Calculated properties

When HF$_{2}$⁻ attack on the Ge-Ge bond of Ge(OGeH$_{3}$)$_{2}$(GeH$_{3}$)-GeH$_{3}$ in aqueous solution (cluster model of native-oxide-covered germanium) (direct mechanism with no adduct intermediate, 3 additional explicit waters, etchant concentration 1 mol/L) is calculated with PBE0-D3(BJ)/SMD//B3LYP-D4 (remark: this method missed its lab check; the change with temperature is unreliable; ωB97M-V's barriers for Ge and SiGe are far above those from measured etch rates), the log10 of the Eyring rate per bond in s⁻¹ (80 °C, 1 mol/L of etchant) is -7.3.

When Ta-site Ir in Aurivillius-phase Ta$_{2}$Bi$_{2}$SrO$_{9}$ (Cmc2$_{1}$, No. 36) is calculated with HSE06, the distance from the Ir atom to its nearest neighbour, O (charge +4) is 1.77 Å, the displacement of the Ir atom from the lattice site (charge +4) is 0.10 Å, the distance from the Ir atom to its nearest neighbour, O (charge +1) is 1.82 Å, the displacement of the Ir atom from the lattice site (charge +1) is 0.09 Å, the distance from the Ir atom to its nearest neighbour, O (charge 0) is 1.82 Å and the displacement of the Ir atom from the lattice site (charge 0) is 0.08 Å.

When Ca on In's site in bixbyite In2O3 (Ia-3) (C2-symmetric In site, charge +1, no free-carrier scattering) is calculated with HSE06 (partly with r2SCAN force constants) + T-matrix and Boltzmann transport (remark: the same calculation in r2SCAN missed its lab check on dopants that give free carriers; the defect's scattering is probably a little low), the lattice thermal conductivity at 300 K (1e17 defects/cm³) is 12.8 W/(m K), the lattice thermal conductivity at 300 K (1e18 defects/cm³) is 12.7 W/(m K), the lattice thermal conductivity at 300 K (1e19 defects/cm³) is 12.5 W/(m K), the lattice thermal conductivity at 300 K (1e20 defects/cm³) is 11.1 W/(m K) and the lattice thermal conductivity at 300 K (1e21 defects/cm³) is 6.76 W/(m K).

When a vacancy on the As sublattice next to As-site C in GaAs (charge -1, spin 1/2, about C1 symmetry, nucleus: Ga with 3 As at 2.50 to 2.61 Å and 1 Ga at 2.84 Å, 3.56 Å from the atom with the most spin) is calculated with DD-PBE0 on HSE06 geometries (remark: this charge is never the stable one), the net spin on the atom (in its Voronoi cell) is 0.047 electrons.

We ran r2SCAN on cleavage on the (11-20) plane of Hf (P63/mmc) (cut between atomic planes 1.60 Å apart) (remark: not checked against measurements; r2SCAN probably overstates the clean faces' magnetism) and found that its relaxed work of separation (both faces together, in the 1×1 cell) is 4.03 J/m², its rigid work of separation (both faces together, unrelaxed) is 4.35 J/m², its peak traction (in rigid separation) is 20.5 GPa, its opening at the peak traction is 0.8 Å and its rigid work of separation per broken bond is 0.63 eV.

We ran rev-vdW-DF2 on Zr in place of one Ru atom in the top plane of the Al/Ru-terminated RuAl(110) surface and found that its height of Zr above the clean surface's top atoms is 0.09 Å, its displacement of Zr from the lattice site is 0.11 Å, its distance from Zr to the nearest Al is 2.78 Å, its distance from Zr to the nearest Ru is 2.84 Å, its Bader charge of Zr is 1.13 e and its largest displacement of a host atom is 0.29 Å.

When H transfer to the surface (Si$_{3}$H$_{8}$* → SiH$_{3}$SiH$_{2}$SiH$_{2}$* + H*) on the Si-terminated Mo$_{3}$Si(110) slab with a preadsorbed I layer of 5.9 atoms nm⁻² (simulation cell of 1.35 nm² in the surface plane) is calculated with rev-vdW-DF2 (remark: this method missed its lab check on clean surfaces' barriers; it may split as it lands; the barrier may be far too high, as the top wasn't joined to the reactant; getting through the layer probably has a higher barrier; no saddle, as the path falls straight to the products), the energy of the proposed path's top above the adsorbed reactant is 0.87 eV.

When the Pt_6 cluster on a 1T-PtSe$_{2}$ monolayer (minimum-energy configuration found, non-reacted with the surface) is calculated with PBEsol (remark: the same calculation in r2SCAN+rVV10 missed its lab check; rests on an intact structure that is metastable against reacting with the surface), the binding energy per atom against isolated adatoms (positive if bound) is 1.01 eV, the energy to detach one atom as an isolated adatom is 1.64 eV, the energy per atom relative to the bulk metal is 1.74 eV, the energy to split into adsorbed clusters of 4 and 2 atoms is 2.44 eV and the energy to split into adsorbed clusters of 3 and 3 atoms is 2.54 eV.